First-principles data

We ran evGW0@r²SCAN on NaScRuH6 in F-43m and found that its theoretical direct band gap is 4.026 eV.